First-principles data

* TiWN (P3m1): rVV10 formation energy -0.76 eV per atom
* SnCd2Zn3O6 (P3m1): GGA-PBE formation energy -1.15 eV per atom
* PbSi (I-4m2): PET-MAD-S 1.6 (machine-learned potential) formation energy 0.61 eV per atom
* Sr2HfGeO6 (Fm-3m): DFT-LDA formation energy -3.27 eV per atom
* Bi2SbS3 (P3m1): DFT-LDA formation energy -0.28 eV per atom
* ZnCdGaIn3O8 (R3m): r²SCAN formation energy -1.75 eV per atom
* Cs5AgSe3 (P-62m): PET-OMat-S (machine-learned potential) formation energy -0.89 eV per atom
* Zr3CN2 (C2/m), C2/m configuration, 44% heteroatomic pairs: DFT-LDA (remark: doubtful: it includes the strain energy of another functional's geometry) formation energy -1.79 eV per atom
* B2AlP2Sb (P3m1): GGA-PBE formation energy -0.04 eV per atom
* HfRuB (P-62m): optB88-vdW formation energy -0.77 eV per atom
* LaYAl2O6 (I-42m): WC (remark: doubtful: it includes the strain energy of another functional's geometry) formation energy -3.38 eV per atom
* LaInOTe (R3m): MACE-MPA-0 (machine-learned potential) formation energy -1.82 eV per atom
* Ta5As6 (P63/mcm): GGA-PBE formation energy -0.20 eV per atom
* Ti4Ni7Ga2 (Pbam): GGA-PBE formation energy -0.39 eV per atom
* LiGdO2 (I41/amd): GGA-PBEsol formation energy -2.92 eV per atom
* Ti4C3Si (P63/mmc): GGA-PBEsol formation energy -0.93 eV per atom